crystal  space group  case  method  remark  result
Mo(NH)(ad) → MoN(ad) + H(ad) on β-Mo2N(001) (Mo/N-terminated)  -  -  optB88-vdW//rev-vdW-DF2  the same calculation in rev-vdW-DF2 missed its lab check; the program warned about an electronic state  activation energy from the adsorbed reactant 0.93 eV
Cu_3 cluster on hydroxylated α-Al2O3(0001) with 15.3 bridging OH groups per nm²  -  lowest heaped or upright form  r2SCAN+rVV10  -  smallest Cu-Cu separation within the cluster 2.26 Å; shortest distance to a surface O atom 1.91 Å; Σq_Bader over the cluster atoms -0.02 e; m_s of the cluster (Hirshfeld, net) 0.9 Bohr magnetons; metal–support adhesion energy of the whole cluster, with the free cluster held in its adsorbed shape (positive if bound) 2.04 eV
gaseous Ga(NH2)⁺  -  doublet, cation of: amidogallium  ωB97X-D3(BJ)  -  zero point energy (ZPE) 0.594 eV
Al-Ca compound Al4Ca  #139  calcium antisite on the aluminum site (CaAl), the 4d Al site  r²SCAN  -  relaxation volume in a 180-site supercell 23.4 Å3; distance from the point-defect atom to the closest aluminum atom 2.85 Å
bare Ru(0001) facet  -  reaction aniline → NHPh* + H* (dissociative adsorption), 1.01 nm² cell  r2SCAN+rVV10  -  zero-point vibrational energy (ZPVE) correction to the barrier height, measured from the adsorbed state -0.23 eV; ΔE_ZPE of the TS with respect to the separated reactants -0.25 eV; ZPE(adsorbed state before reaction) − ZPE(separated reactants) -0.02 eV; zero-point vibrational energy (ZPVE) correction to the reaction energy of the product relative to the separated reactants -0.18 eV
the first transition state in the aqueous cleavage of the Al-Sb bond of Al(OH)2(H2O)-SbH2 (a cluster model of AlSb) by water  -  3 further explicit waters, in pure water, hydrolysis; at this point: Al-Sb breaks  B3LYP-D4/C-PCM  -  internuclear distance of the scissile Al–Sb bond to the leaving group 3.505 Å; absolute value of the imaginary frequency 102 cm-1
bare Rh(111)  -  surface Rh atom (bonded to 9 Rh, and to Cl of the adsorbate; level with the adsorbate-free surface's top heavy atom; one of 6 alike) beside intact adsorbed TiCl4, coverage 1.01 per nm²  RPBE ΔSCF on r2SCAN+rVV10 geometries  its lab check passed, but had no case like this  Rh 3d5/2 core-level binding energy relative to E_F (calibrated against one experimental peak) 306.81 eV; binding energy offset of the rhodium 3d5/2 photoemission peak from the substrate's own peak -0.41 eV
low-density amorphous structure of InGaZnO4 at 5.53 grams per cubic centimetre  -  12 O atoms (those within 4 Å of the defect) at an O vacancy (charge 0; the missing O was bonded to 4 In; nearest metals In at 2.0 Å, In at 2.1 Å, In at 2.5 Å, In at 2.5 Å and Ga at 3.5 Å)  r²SCAN  not checked against measurements; a learned potential made the glass  mean O 1s binding energy shift in the initial-state approximation, relative to the same atoms without the defect 0.03 eV
Al(iPr-amd)(C2H5)2 adsorbed on Al-terminated θ-CuAl2(001)  -  iPr-amd: N,N'-diisopropylacetamidinate  rev-vdW-DF2  -  minimum bond length from adsorbed-species carbon to surface aluminum 2.16 Å; minimum bond length from adsorbed-species nitrogen to surface aluminum 2.00 Å; d_max(Al-C) within the adsorbate 2.53 Å; d_max(C-C) within the adsorbate 1.54 Å; d_max(Al-N) within the adsorbate 2.02 Å; d_max(C-N) within the adsorbate 1.55 Å
the gas-phase dissociative ionization e⁻ + SnCl2(OH2) → SnCl2 + H2O⁺ + 2 e⁻  -  -  r2SCAN-D4//ωB97X-D3(BJ)  not checked against measurements  thermodynamic threshold energy at 0 K 13.04 eV
Hf0.5Zr0.5O2:(Lu,Nb) in the polar Pca2₁ phase, on 12.5% and 12.5% of cation sites respectively  -  stress-free, one quasi-random Hf12Zr12Lu4Nb4O64 cell, uniform polarization reversal through the tetragonal structure  r2SCAN+rVV10  not checked against measurements  polarisation switching barrier 44.2 meV per formula unit; energy of the polarization-reversed state with respect to the starting state, for a fixed dopant arrangement -2.9 meV per formula unit; spontaneous polarization P_s (half the switched charge along c) 54.2 μC cm⁻²
gas-phase reaction TiCl(OH)3 → TiCl(OH)2 + OH  -  -  CCSD(T)//PBE0-D3(BJ)  not checked against measurements  bond dissociation enthalpy at 298 K 436.2 kJ mol⁻¹